Computed values

InAlPSb (space group P2₁/m, #11)
functional: HSE06
density of states within about 0.2 eV of the Fermi level: 0.247 states/eV per atom

rubidium yttrium indium chloride RbYIn₂Cl₆ (space group R3, #146), neutral interstitial H atom, 30-atom cell
functional: DD-RSH-CAM
remark: doubtful
calculated widest gap near the Fermi level: 2.345 eV

SrPt2In2 (space group P-1), Ga substituting for In (4-fold site), 1 in 12
functional: r2SCAN
lattice constant a: 4.612 Å
lattice constant b: 4.867 Å
lattice constant c: 10.35 Å
mean distance from the doped site to its 4 nearest neighbours: 2.575 Å
change in volume per atom: -1.123 %

LaSi₂TaO₈ (space group I4̄, #82), neutral native Si interstitial, 24-atom cell
functional: r2SCAN
net spin moment of the cell: 0.000 μB

Cd₂Zn₃Te₂Se₃ (space group Cm, #8)
functional: PBEsol
lattice constant a: 7.294 Å
lattice constant b: 4.234 Å
lattice constant c: 17.58 Å
density: 5.639 g/cm³
mean distance to the nearest neighbour: 2.539 Å
mean distance from Te to its 4 nearest neighbours: 2.682 Å

In₂Sn₇ intermetallic (space group P3̄1m, #162), (101̄0) slab, 9.8 Å film
functional: HSE12s+SOC
remark: doubtful: it includes the strain energy of another functional's geometry
surface energy: 0.37 J/m²

barium hexaboride (space group Pm3̄m, #221)
functional: HSE12s
calculated band gap: 0.30 eV

ordered Sr₀.₅Ca₀.₅N₂ (space group C2, #5), substitutional Ba impurity at the Ca site, 25% Ba
functional: r²SCAN+SOC
density of states within about 0.4 eV of the Fermi level: 0.463 states/eV per atom

MnPt₃ intermetallic (space group P6₃/mmc, #194), (0001) slab, 4.5 Å film
functional: PBEsol
magnetic moment: 1.07 μB per atom

lutetium scandium vanadium oxide LuScV₂O₈ (space group I4̄, #82)
functional: PET-OMat-S (machine-learned potential)
shear modulus (Hill average): 48.46 GPa
Young's modulus (Hill average): 131.4 GPa
highest zone-centre vibration of the computed cell: 796.5 cm⁻¹
energy of mixing from ScVO4 and LuVO4 in the I41/a structure: 3.725 meV/atom
Poisson's ratio (Hill average): 0.355
longitudinal speed of sound in a polycrystal: 6.236 km/s

TaPt12In3 (space group P4/mmm)
functional: PBEsol
density of states within about 0.4 eV of the Fermi level: 0.497 states/eV per atom

mullite-type Bi₂Al₄O₉, substitutional Ti impurity at the Bi site, 1 in 4
functional: MACE-MPA-0 (machine-learned potential)
substitution energy: -3.00 eV

rubidium potassium silver antimonide Rb₃K₂AgSb₂ (space group R3̄m, #166)
functional: PBEsol
remark: doubtful
hole mass (harmonic mean over directions): 0.974 m_e

pyrite-type GeN2 (space group Pa-3), (001) surface, 4.7 Å film
functional: N12
surface energy: 1.59 J/m²

InGa₅TeSe₅, neutral antisite In on the Ga sublattice (site 1 of 5) in a sheet, 36-atom cell, from the pure elements
functional: HSE06
remark: doubtful: it includes the strain energy of another functional's geometry
formation energy: 0.28 eV

wurtzite gallium(III) nitride, substitutional Au impurity at the Ga site, 1 in 18
functional: r2SCAN
lattice constant a: 3.206 Å
lattice constant c: 5.211 Å
mean distance from the doped site to its 4 nearest neighbours: 2.174 Å
change in volume per atom: 1.960 %